HSE run on V2Zn2O7 in P-1, wavelength: 589 finished: refractive index at 589 nm on HSE06's bands = 2.14, birefringence at 589 nm on HSE06's bands = 0.138